DFT results

Within r2SCAN molecular dynamics, one impact of a neutral 25 eV N atom on bare monoclinic HfO2(-111) slab (perpendicular impact, aimed 0.80 Å laterally from an O atom lying 1.2 Å beneath the top and 1.59 Å from a Hf atom 1.2 Å beneath the top, 0 K slab) (remark: the total energy wasn't well conserved; one trajectory, not a mean) is found to have a final Ek(remaining atoms) at t = 376 fs of 9.22 eV, an increase in potential energy at the end of the 376 fs run of 7.35 eV and an E_diss (damping into the surrounding solid, end of the 376 fs run) of 9.01 eV.

One impact of a neutral 50 eV Ar atom on bare (100)-oriented TiN surface (incident at 55° from the normal, on a line that passes 1.89 Å from N at the top and 1.72 Å from Ti 0.2 Å below the top, slab at 0 K) was studied in r2SCAN molecular dynamics (remark: one trajectory, not a mean), where its final Ek(remaining atoms) at t = 247 fs equals 7.57 eV, its increase in potential energy at the end of the 247 fs run equals 10.17 eV and its E_diss (damping into the surrounding solid, end of the 247 fs run) equals 11.03 eV.

One impact of a neutral 50 eV Ar atom on Si(111):CH3 (1 ML, atop every top Si) (incident along the normal, on a line that passes 1.03 Å from H 2.3 Å above the top and 1.30 Å from H 2.3 Å above the top, slab at 0 K) was studied in r2SCAN molecular dynamics (remark: the slab is thin for this impact; one trajectory, not a mean), where its final Ek(remaining atoms) at t = 360 fs equals 11.71 eV, its increase in potential energy at the end of the 360 fs run equals 24.12 eV and its E_diss (damping into the surrounding solid, end of the 360 fs run) equals 11.36 eV.

One impact of a neutral 5 eV Cl atom on two-dimensional WS2 monolayer (incident along the normal, aimed at a point 0.1 Å from the highest W atom, on a line that passes 1.77 Å from S at the top and 1.80 Å from S at the top, slab at 0 K) was studied in r2SCAN molecular dynamics (remark: one trajectory, not a mean), where its final Ek(remaining atoms) at t = 207 fs equals 1.78 eV, its increase in potential energy at the end of the 207 fs run equals 1.34 eV and its E_diss (damping into the surrounding solid, end of the 207 fs run) equals 0.01 eV.